DFT results

We ran transition-state theory on optB88-vdW//r²SCAN+rVV10 on MoF6 adsorbed on a full inhibitor layer of ethanol (bound by EtOH → C2H5O* + ½ H2; 6.7 per nm²), less one molecule per cell, on bare W(110) slab (1.48 nm² slab cell, gas phase at 10 Pa) (remark: not checked against measurements; each molecule is taken to wait as the bound ion; the adsorbed precursor is ionized, so this holds only at about one per cell; the reference layer relaxed to a lower form; with estimated vibrations) and found that its log10 of the equilibrium fractional coverage by the intact molecule, ignoring reactions (400 °C) is 0.0. When the reaction O-H* + Al(iBu)3 → O-Al(iBu)2* + isobutane (Al(iBu)3 = triisobutylaluminium) at a full inhibitor layer of (dimethylamino)trimethylsilane (bound by SiMe3(NMe2) + H* → SiC3H9* + C2H7N; 0.7 per nm²) on methyl-terminated amorphous SiO2 with residual OH (2.8 Si-CH3 and 1.4 OH per nm²), a model of SiOCH (1.45 nm² slab cell, gas phase at 10 Pa) is calculated with transition-state theory on HSE06-D3(BJ)//r²SCAN+rVV10 (remark: not checked against measurements; one patch of a glass that a learned potential made; the slab may have a lower form; with estimated vibrations), the Arrhenius activation energy of the reaction from the adsorbed state (250 °C) is 1.51 eV, the log10 of the rate constant of the reaction from the adsorbed state in s⁻¹ (250 °C) is -2.9, the log10 of the reverse rate constant in s⁻¹ (250 °C) is -12.0, the log10 of the rate constant of desorption of the gaseous product in s⁻¹ (250 °C) is 12.8 and the log10 of the reaction probability per collision (250 °C) is -14.0. We ran transition-state theory on r²SCAN+rVV10 on the reaction [C2H5S2]* + MoCl5 → Cl* + [C2H5S2]MoCl4* at a full inhibitor layer of 1,2-ethanedithiol (bound by ethanedithiol → C2H5S2* + ½ H2; 3.4 per nm²) on clean (100)-oriented TiN surface (1.78 nm² slab cell, gas phase at 10 Pa) (remark: not checked against measurements; its electronic state is in doubt; the adsorbed precursor is ionized, so this holds only at about one per cell; the product can fall back, so it assumes a further step that takes 1 s; the reference layer relaxed to a lower form; with estimated vibrations) and found that its log10 of the net rate per site in s⁻¹, ignoring competing reactions (250 °C) is -1.3, its log10 of the net rate per site in s⁻¹, ignoring competing reactions (400 °C) is -1.5 and its log10 of the net rate per site in s⁻¹, ignoring competing reactions (550 °C) is -3.1. When the reaction Si(nPr)Cl3 → Si(nPr)Cl2* + Cl* (Si(nPr)Cl3 = trichloro(propyl)silane) on amorphous HfO2 with 6.7 OH/nm² (surface cell area 1.19 nm²) is calculated with rev-vdW-DF2//r²SCAN+rVV10 (remark: not checked against measurements; one patch of a glass that a learned potential made; other bonds change too), the reaction energy (from the separated reactants to the adsorbed products) is -1.38 eV. When the reaction Ru(EtCp)2 → C14H17Ru* + H* (by C-H scission; Ru(EtCp)2 = bis(ethylcyclopentadienyl)ruthenium) at a full inhibitor layer of (dimethylamino)trimethylsilane (bound by SiMe3(NMe2) + H* → SiC3H9* + C2H7N; 2.7 per nm²), less one molecule per cell, on amorphous MoO3 with 4.1 OH/nm² (model of the native oxide on Mo) (1.46 nm² slab cell, gas phase at 10 Pa) is calculated with transition-state theory on r²SCAN+rVV10 (remark: not checked against measurements; a lower path may exist; a surface atom is drawn up, over an unknown barrier; from a constrained structure, not a true saddle; one patch of a glass that a learned potential made; with estimated vibrations), the Arrhenius activation energy of the reaction from the adsorbed state (250 °C) is 1.15 eV, the log10 of the prefactor of the reaction from the adsorbed state in s⁻¹ (250 °C) is 13.6, the log10 of the rate constant of the reaction from the adsorbed state in s⁻¹ (250 °C) is 2.5, the log10 of the reverse rate constant in s⁻¹ (250 °C) is 10.4 and the log10 of the forward rate per site in s⁻¹, ignoring the reverse reaction (250 °C) is -1.9. When tetrakis(dimethylamido)hafnium adsorbed on a full inhibitor layer of 1,2-ethanedithiol (bound by ethanedithiol + NH2* → C2H5S2* + NH3; 3.4 per nm²), less one molecule per cell, on a-Si3N4 with an areal density of 4.3 per nm² for NH2 and 4.3 per nm² for NH (1.16 nm² slab cell, gas phase at 10 Pa) is calculated with transition-state theory on HSE06-D3(BJ)//r²SCAN+rVV10 (remark: not checked against measurements; one patch of a glass that a learned potential made; the reference layer relaxed to a lower form; the slab has a lower form; with estimated vibrations), the log10 of the equilibrium fractional coverage by the intact molecule, ignoring reactions (250 °C) is -7.1. We ran transition-state theory on optB88-vdW//r²SCAN+rVV10 on the reaction [C6H17N2Si]* + TiCl4 → Cl* + [C6H17N2Si]TiCl3* at a full inhibitor layer of bis(dimethylamino)dimethylsilane (bound by SiMe2(NMe2)2 → SiC6H17N2* + ½ H2; 1.9 per nm²) on bare Ru(0001) slab (1.57 nm² slab cell, gas phase at 10 Pa) (remark: not checked against measurements; from a constrained structure, not a true saddle; the adsorbed precursor is ionized, so this holds only at about one per cell; with estimated vibrations) and found that its log10 of the rate constant of the reaction from the adsorbed state in s⁻¹ (250 °C) is 7.6. When the reaction O-H* + WOCl4 → O-WOCl3* + HCl at a full inhibitor layer of aniline (bound by aniline + OH* → C6H6N* + H2O; 4.5 per nm²) on amorphous Al2O3 with 7.2 OH per nm² (1.11 nm² cell) is calculated with optB88-vdW//r²SCAN+rVV10 (remark: not checked against measurements; from a constrained structure, not a true saddle; its electronic state is in doubt; one patch of a glass that a learned potential made; the slab has a lower form), the transition-state energy (relative to the separated reactants) is 3.62 eV, the activation barrier (from the adsorbed state) is 4.30 eV and the shift of the transition-state energy by the inhibitor (inhibited less uninhibited surface, each at its best site) is 4.91 eV. When the reaction O-[C3H9Si]* + MoCl5 → O-MoCl4* + [C3H9Si]Cl at a full inhibitor layer of (dimethylamino)trimethylsilane (bound by SiMe3(NMe2) + H* → SiC3H9* + C2H7N; 3.3 per nm²) on Si0.5Ge0.5(100), with OH on each dimer's Si and H on its Ge, on alternate sides of the row (1.22 nm² cell, gas at 10 Pa) is calculated with transition-state theory on HSE06-D3(BJ)//r²SCAN+rVV10 (remark: not checked against measurements; a higher saddle may lie on the way; an electron may have moved between the precursor and the surface; from a constrained structure, not a true saddle; one random arrangement of the alloy; with estimated vibrations), the log10 of the reaction probability per collision (400 °C) is -27.3. We ran transition-state theory on optB88-vdW//r²SCAN+rVV10 on the reaction RuCp2 → C10H9Ru* + H* (by C-H scission; RuCp2 = bis(cyclopentadienyl)ruthenium) on bare Co(0001) slab (0.84 nm² slab cell, gas phase at 10 Pa) (remark: r2SCAN+rVV10 missed its lab check on sticking probabilities; a higher saddle may lie on the way; assumes that the H is carried off; crowded by its periodic images; the adsorbed molecule has a nearly broken bond; with estimated vibrations) and found that its log10 of the net rate per site in s⁻¹, ignoring competing reactions (150 °C) is 3.6, its log10 of the net rate per site in s⁻¹, ignoring competing reactions (250 °C) is 4.1, its log10 of the net rate per site in s⁻¹, ignoring competing reactions (350 °C) is 4.0 and its log10 of the net rate per site in s⁻¹, ignoring competing reactions (450 °C) is 3.7. When the reaction C5H4N* + H2O → pyridine + OH* at a full inhibitor layer of pyridine (bound by pyridine → C5H4N* + H*; 3.8 per nm²) on bare TiSi2 (C54) (001) (surface cell area 1.57 nm²) is calculated with r²SCAN+rVV10 (remark: the slab has a lower form), the H-C distance at the transition state (a bond that the reaction forms) is 1.35 Å, the O-H distance at the transition state (a bond that the reaction breaks) is 1.22 Å, the C-Si distance at the transition state (a bond that the reaction breaks) is 2.15 Å, the N-Ti distance at the transition state (a bond that the reaction breaks) is 2.12 Å, the lower bound on the transition state's imaginary frequency is 1313 cm-1 and the zero-point correction to the transition-state energy (relative to the separated reactants) is -0.07 eV. We ran optB88-vdW//r²SCAN+rVV10 on bis(ethylcyclopentadienyl)ruthenium adsorbed on a full inhibitor layer of butanethiol (bound by BuSH + NH2* → C4H9S* + NH3; 3.4 per nm²) on dimerized Si(100)-(2×1) slab bearing one NH2 per dimer along one side of the row and one H per dimer along the other (surface cell area 1.18 nm²) (remark: not checked against measurements) and found that its molecular adsorption energy (negative if bound) is -0.90 eV. When the reaction [C6H5N]H* + AlH3(NMe3) → [C6H5N]AlH2(NMe3)* + H2 (AlH3(NMe3) = trihydrido(trimethylamine)aluminium) at a full inhibitor layer of aniline (bound by aniline → C6H6N* + ½ H2; 5.4 per nm²) on bare Cu(111) (1.48 nm² cell) is calculated with optB88-vdW//r²SCAN+rVV10 (remark: not checked against measurements; from a constrained structure, not a true saddle), the transition-state energy (relative to the separated reactants) is 4.13 eV and the activation barrier (from the adsorbed state) is 4.57 eV. When MoO2Cl2 adsorbed on a full inhibitor layer of butylphosphonic acid (bound by BuPO3H2 → PC4H10O3* + ½ H2; 4.8 per nm²) on bare Pt(111) slab (surface cell area 1.67 nm²) is calculated with optB88-vdW//r²SCAN+rVV10 (remark: not checked against measurements), the molecular adsorption energy (negative if bound) is -0.73 eV. When bis(ethylcyclopentadienyl)ruthenium adsorbed on a full inhibitor layer of (dimethylamino)trimethylsilane (bound by SiMe3(NMe2) + H* → SiC3H9* + C2H7N; 2.8 per nm²), less one molecule per cell, on ZnO(0001) (wurtzite, hydroxylated, bridging OH 5.6/nm²) (surface cell area 1.44 nm²) is calculated with transition-state theory on rev-vdW-DF2//r²SCAN+rVV10 (remark: not checked against measurements; the polar slab has an unscreened field; with estimated vibrations), the Arrhenius activation energy of molecular desorption (250 °C) is 0.73 eV, the log10 of the rate constant of molecular desorption in s⁻¹ (150 °C) is 9.5, the log10 of the rate constant of molecular desorption in s⁻¹ (250 °C) is 11.2 and the log10 of the rate constant of molecular desorption in s⁻¹ (350 °C) is 12.3. When the reaction C5H13O2Si* + H2 → C5H14O2Si + H* at a full inhibitor layer of trimethoxy(propyl)silane (bound by Si(nPr)(OMe)3 → SiC5H13O2* + CH2O* + ½ H2; 2.0 per nm²) on bare Mo(110) (1.54 nm² cell, gas at 10 Pa) is calculated with transition-state theory on r²SCAN+rVV10 (remark: this method missed its lab check on layers' densities and losses; a lower path may exist; an unconfirmed saddle; the saddle may be that of another motion; with estimated vibrations), the Arrhenius activation energy of the reaction from the adsorbed state (250 °C) is 1.07 eV, the log10 of the prefactor of the reaction from the adsorbed state in s⁻¹ (250 °C) is 10.3, the log10 of the rate constant of the reaction from the adsorbed state in s⁻¹ (250 °C) is -0.1, the log10 of the reverse rate constant in s⁻¹ (250 °C) is -1.9 and the log10 of the reaction probability per collision (250 °C) is -11.8.